When NaMn2Mo2O10H3 (space group #12) is calculated with r2SCAN+rVV10, the largest atom-resolved magnetic moment is 4.13 μ_B, the saturation magnetisation μ_0M_s is 0.00 T and the E(lowest non-FM order) − E(FM) is -15 meV per magnetic atom.